Calculated properties

atomic F adsorbed on hydroxylated MgO(111), with 13.1 bridging OH per nm² (coverage 1.09 per nm²) was studied in r2SCAN+rVV10 (remark: a self-trapped state could be lower; the gap nearly closes, so it's sensitive to the cell and method; at best metastable, as a reacted form is lower in r2SCAN+rVV10), where its total Bader charge summed over the adsorbate atoms, net of nuclear charge equals -0.84 e, its vacuum level shift ΔE_vac due to adsorption equals 2.38 eV and its absolute Hirshfeld spin moment of the adsorbate equals 0.00 Bohr magnetons.
Within rev-vdW-DF2, Cu(CF3C(O)CC(CF3)O)(vtms) adsorbed on Cu(111) (vtms: vinyltrimethylsilane, SiC5H12) (remark: some starts fell apart, so it may be short-lived) is found to have a q_Bader(ads) of -0.75 e, a ΔΦ (after minus before adsorption) at one adsorbate per 1.41 nm² of -0.22 eV and a highest harmonic wavenumber of the adsorbate of 3083 cm^-1.
Within r2SCAN+rVV10, N₂O adsorbed at the bare (1̄11) face of monoclinic HfO₂ (molecular adsorbate, areal density 0.76 nm⁻²) is found to have a total Bader charge summed over the adsorbate atoms, net of nuclear charge of 0.00 e and a vacuum level shift ΔE_vac due to adsorption of -0.24 eV.
SiHN(C(CH3)(NCH3))(CH3) adsorbed on Si-terminated MnP-type RhSi(011) (axes b < a < c) was studied in rev-vdW-DF2, where its q_Bader(ads) equals 0.34 e, its ΔΦ (after minus before adsorption) at one adsorbate per 1.58 nm² equals -1.22 eV and its highest harmonic wavenumber of the adsorbate equals 3085 cm^-1.
Within r2SCAN+rVV10, HfCp(NMe2)3 adsorbed on Mo(110), with half a layer of O in threefold hollows (2×1) (molecular adsorbate, areal density 0.89 nm⁻²) (remark: at best metastable, as a reacted form is lower in r2SCAN+rVV10) is found to have a total Bader charge summed over the adsorbate atoms, net of nuclear charge of 0.27 e and an adsorbate-induced work-function shift, Δφ of -1.44 eV.
trisilylamine adsorbed on amorphous Al2O3 with 7.2 OH per nm² (molecular adsorbate, areal density 0.90 nm⁻²) was studied in r2SCAN+rVV10 (remark: one small patch, and a learned potential made the glass; the surface is metastable, as it has a lower form), where its total Bader charge summed over the adsorbate atoms, net of nuclear charge equals 0.00 e and its vacuum level shift ΔE_vac due to adsorption equals 0.14 eV.
Within rev-vdW-DF2, the CCHCO/Co(0001) adsorption system is found to have a q_Bader(ads) of -1.08 e, a ΔΦ (after minus before adsorption) at one adsorbate per 0.85 nm² of -0.05 eV and a highest harmonic wavenumber of the adsorbate of 3022 cm^-1.
SiHCl₃ adsorbed on the clean, buckled-dimer Si(100)-p(2×2) surface (molecular adsorbate, areal density 0.85 nm⁻²) was studied in r2SCAN+rVV10 (remark: at best metastable, as a reacted form is lower in r2SCAN+rVV10), where its total Bader charge summed over the adsorbate atoms, net of nuclear charge equals -0.02 e and its vacuum level shift ΔE_vac due to adsorption equals -0.28 eV.
CH₃CC/CoAl(110) with mixed Al/Co termination was studied in rev-vdW-DF2, where its q_Bader(ads) equals -0.96 e, its ΔΦ (after minus before adsorption) at one adsorbate per 0.91 nm² equals -0.51 eV and its highest harmonic wavenumber of the adsorbate equals 3000 cm^-1.
Within rev-vdW-DF2, OH on the Si-terminated (111) surface of C54-phase TiSi₂ is found to have a q_Bader(ads) of -0.82 e, a ΔΦ (after minus before adsorption) at one adsorbate per 1.36 nm² of -0.17 eV and a highest harmonic wavenumber of the adsorbate of 3582 cm^-1.
atomic S adsorbed on H-covered Ru(0001) (1 ML H in fcc sites) (coverage of 0.99 nm⁻²) was studied in r2SCAN+rVV10, where its total Bader charge summed over the adsorbate atoms, net of nuclear charge equals -0.37 e, its adsorbate-induced work-function shift, Δφ equals -0.03 eV and its absolute Hirshfeld spin moment of the adsorbate equals 0.00 Bohr magnetons.
Within r2SCAN+rVV10, CO₂ on the 0.5 ML threefold-O (2×1) precovered W(110) surface (molecular adsorbate, areal density 0.88 nm⁻²) (remark: a lower site may have been missed) is found to have a total Bader charge summed over the adsorbate atoms, net of nuclear charge of -1.06 e and an adsorbate-induced work-function shift, Δφ of 0.66 eV.
Within r2SCAN+rVV10, an otherwise bare TiN(100) slab with adsorbed ethanethiol (molecular adsorbate, areal density 0.86 nm⁻²) is found to have a total Bader charge summed over the adsorbate atoms, net of nuclear charge of -0.02 e and an adsorbate-induced work-function shift, Δφ of -0.43 eV.
CF2C(O)CC(CF3)O adsorbed on Al-terminated θ-CuAl2(001) was studied in rev-vdW-DF2, where its q_Bader(ads) equals -3.84 e, its ΔΦ (after minus before adsorption) at one adsorbate per 1.83 nm² equals 0.80 eV and its highest harmonic wavenumber of the adsorbate equals 1462 cm^-1.
atomic Cl adsorbed on diamond(111), with one H on each top C atom (coverage of 1.14 nm⁻²) was studied in r2SCAN+rVV10 (remark: the gap nearly closes, so it's sensitive to the cell and method), where its total Bader charge summed over the adsorbate atoms, net of nuclear charge equals -0.54 e, its vacuum level shift ΔE_vac due to adsorption equals 2.25 eV and its absolute Hirshfeld spin moment of the adsorbate equals 0.37 Bohr magnetons.
Within r2SCAN+rVV10, PCl₃ adsorbed on OH-terminated amorphous SiO₂ (4.1 OH nm⁻²) (molecular adsorbate, areal density 0.69 nm⁻²) (remark: one small patch, and a learned potential made the glass; the surface is metastable, as it has a lower form) is found to have a total Bader charge summed over the adsorbate atoms, net of nuclear charge of 0.02 e and a vacuum level shift ΔE_vac due to adsorption of -0.06 eV.
Within r2SCAN+rVV10, H₂/AlN(101̄0), clean surface (molecular adsorbate, areal density 1.08 nm⁻²) (remark: at best metastable, as a reacted form is lower in r2SCAN+rVV10) is found to have a total Bader charge summed over the adsorbate atoms, net of nuclear charge of -0.05 e and a vacuum level shift ΔE_vac due to adsorption of -0.19 eV.
Zr(NEtMe)4 adsorbed on β-Si3N4(0001) with 6.0 NH2 and 6.0 NH per nm² (molecular adsorbate, areal density 0.67 nm⁻²) was studied in r2SCAN+rVV10, where its total Bader charge summed over the adsorbate atoms, net of nuclear charge equals 0.01 e and its vacuum level shift ΔE_vac due to adsorption equals -0.08 eV.
Al(N(CH3)2)3 adsorbed on Al/Rh-terminated RhAl(110) precovered with 12.4 F per nm² (surface cell area 1.77 nm²) was studied in rev-vdW-DF2 (remark: the surface itself rearranges; the layer rearranges into a higher form than its reference, and a lower one may exist; an adsorbed state may be short-lived; the layer has a lower arrangement that the search missed; may include a further rebuilding of the surface), where its q_Bader(ads) equals 0.16 e, its ΔWF on adsorption equals -1.59 eV and its highest harmonic wavenumber of the adsorbate equals 3094 cm^-1.
tricarbonyl(1,3-cyclohexadiene)ruthenium adsorbed on hydroxylated anatase TiO2(001), with 4.7 terminal OH per nm² (coverage 0.78 per nm², intact) was studied in r2SCAN+rVV10 (remark: the real surface's reconstruction is left out), where its total Bader charge summed over the adsorbate atoms, net of nuclear charge equals 0.00 e and its vacuum level shift ΔE_vac due to adsorption equals -0.27 eV.
the CH₂CNHC/Rh(111) adsorption system was studied in rev-vdW-DF2, where its q_Bader(ads) equals -0.42 e, its ΔΦ (after minus before adsorption) at one adsorbate per 1.01 nm² equals -0.78 eV and its highest harmonic wavenumber of the adsorbate equals 3322 cm^-1.
Within rev-vdW-DF2, O2 adsorbed on Ru/Si-terminated CsCl-type RuSi(110) precovered with 13.4 O per nm² (surface cell area 0.97 nm²) (remark: the surface itself rearranges; the layer rearranges into a higher form than its reference, and a lower one may exist; an adsorbed state may be short-lived; it may split as it lands; the layer has a lower arrangement that the search missed; may include a further rebuilding of the surface) is found to have a q_Bader(ads) of -1.56 e, a ΔWF on adsorption of 0.18 eV and a highest harmonic wavenumber of the adsorbate of 821 cm^-1.
Within r2SCAN+rVV10, ZrCl4 adsorbed on hydroxylated bixbyite Y2O3(111), with 3.1 bridging OH per nm² (coverage 0.52 per nm², intact) (remark: at best metastable, as a reacted form is lower in r2SCAN+rVV10; a bond of the surface opens) is found to have a total Bader charge summed over the adsorbate atoms, net of nuclear charge of -0.40 e and a vacuum level shift ΔE_vac due to adsorption of 1.33 eV.
MoF₆/Cu₂O(111), clean surface (molecular adsorbate, areal density 0.81 nm⁻²) was studied in r2SCAN+rVV10 (remark: partly dissociated, with a bond stretched by over 18%; the gap nearly closes, so it's sensitive to the cell and method; distant slab atoms move, so it may depend on the cell's size; the surface is metastable, as it has a lower form), where its total Bader charge summed over the adsorbate atoms, net of nuclear charge equals -1.08 e, its vacuum level shift ΔE_vac due to adsorption equals 1.25 eV and its absolute Hirshfeld spin moment of the adsorbate equals 1.04 Bohr magnetons.